Calculated properties

r2SCAN run on one carbon atom introduced into the amorphous Mo₂C structure, in one cell, at the highest saddle of the easiest endless path, with nearby atoms Mo 1.91, Mo 1.98, Mo 2.14, Mo 2.15, C 2.18 Å away, without zero-point energy (remark: not checked against measurements; exchange with the host's own atoms wasn't searched, and may be easier; for H in metallic glasses such barriers are mostly above the measured ones; a learned potential made the glass) finished: activation energy of permeability per atom relative to diamond = 2.35 eV, diffusion barrier = 2.91 eV
r2SCAN run on one hydrogen atom introduced into the amorphous Ti₄₂C₁₇N₄₁ structure, one cell, highest-energy saddle of the lowest-barrier percolating path, nearby atoms: N 1.30 Å, Ti 1.83 Å, Ti 2.10 Å, ZPE omitted (remark: not checked against measurements; for H in metallic glasses such barriers are mostly above the measured ones; a learned potential made the glass) finished: per-atom permeation barrier relative to gaseous H₂ = 1.13 eV, diffusion barrier = 1.54 eV
RPBE on rescaled r2SCAN geometries run on one fluorine atom introduced into the amorphous Ru₇₀Ta₃₀ structure, single supercell, highest saddle of the minimax percolating path, d(Ta) = 2.04, 2.06 Å, d(Ru) = 2.24 Å, ZPE-uncorrected (remark: not checked against measurements; for H in metallic glasses such barriers are mostly above the measured ones; a learned potential made the glass) finished: per-atom permeation barrier relative to gaseous F₂ = 0.90 eV
PBEsol on rescaled r2SCAN geometries run on one oxygen atom introduced into the amorphous W₆₄B₂₀N₁₆ structure, ZPE-uncorrected, 1.97, 2.03 and 2.18 Å from nearby tungsten atoms, at the highest TS of one cell's lowest-barrier percolating path (remark: not checked against measurements; an unconverged hop may be higher; for H in metallic glasses such barriers are mostly above the measured ones; a learned potential made the glass) finished: activation energy of permeability (per atom, from triplet-state O₂ gas) = -0.63 eV
PBEsol on rescaled r2SCAN geometries run on one hydrogen atom introduced into the amorphous Cu₆₀Zr₄₀ structure, averaged over supercells, no ZPE correction (remark: the same calculation in r2SCAN missed its lab check on diffusion barriers; for H in metallic glasses such barriers are mostly above the measured ones; a learned potential made the glass) finished: per-atom permeation barrier relative to gaseous H₂ = -0.22 eV, diffusion barrier = 0.75 eV